Computed values

formula  symmetry  case  theory  result  experiment
MgSi2B12  Cmc21  -  r²SCAN  enthalpy of formation -0.11 eV atom⁻¹  -
aluminum diboride (AlB2)  P6/mmm  without spin polarization  r²SCAN  enthalpy of formation -0.04 eV atom⁻¹  AlB2 (P6/mmm): formation enthalpy -16 kcal/mol (298 K)
SrCuZnF7  C2/c  -  r²SCAN  net magnetic moment μ 0.00 μ_B/atom  -
AgSbTe3  P21/m  -  r2SCAN+rVV10  enthalpy of formation -0.08 eV atom⁻¹  -